Na4HClBr2 in P2/m | DFT-PBEsol | average electron effective mass: 0.57 mₑ
InRhF6 in R-3 | DFT-r2SCAN | average electron effective mass: 2.12 mₑ
KRb3Pd2H4 in Amm2 | DFT-r2SCAN | average electron effective mass: 0.36 mₑ
CsIrTe2 in P63/mmc | optB88-vdW | average electron effective mass: 0.23 mₑ
PbAl2S4 in I422 | DFT-PBEsol | average electron effective mass: 0.27 mₑ
CsKLi2ZrS4 in P2 | DFT-PBEsol (remark: doubtful) | average electron effective mass: 1.42 mₑ
magnesium carbodiimide (MgCN2) in R-3m, pressurized to 12 GPa | DFT-r2SCAN | average electron effective mass: 0.95 mₑ
BaAg2SiTe2SSe in Cm | DFT-PBEsol | average electron effective mass: 0.16 mₑ
Sn2GeSi5 in Pm | HISS (remark: doubtful) | average electron effective mass: 0.23 mₑ
AuPS2 in Cm | rVV10 | average electron effective mass: 0.29 mₑ
MgLi2SnSe3Te in Cm | mTASK | average electron effective mass: 0.57 mₑ
Zn7Se2S4Te in Cm | PBEsol+D3(BJ) | average electron effective mass: 0.13 mₑ